LAK on r2SCAN geometries run on amorphous InGaZnO₄ cooled from the melt at 270 K/ps, O atom (bonded to 1 In and 2 Ga at 1.81 to 2.13 Å), undefected host, quenched structure no. 1 (remark: such values missed their lab check; a learned potential made the glass) finished: ¹⁷O quadrupole coupling constant (C_Q) = 5.35 MHz